Computed values

## InGaZnO<sub>4</sub> in a low-density amorphous state at 5.53 g/cm³, Ga atom (bonded to 4 O; 3.65 Å from the defect) at an O vacancy holding one H (charge -1; as H on metal; the missing O was bonded to 1 In and 2 Ga; nearest metals Ga at 1.6 Å, In at 2.1 Å, Ga at 2.5 Å, Zn at 3.4 Å and In at 3.5 Å)
r2SCAN results
remark: such values missed their lab check; a learned potential made the glass; metals trap two of the electrons, and in HSE06 such forms are almost never as stable as charge +1; includes a lasting rearrangement of the glass
⁷¹Ga quadrupole coupling C_Q (eQV_zz/h): 18.2 MHz
η<sub>Q</sub>: 0.59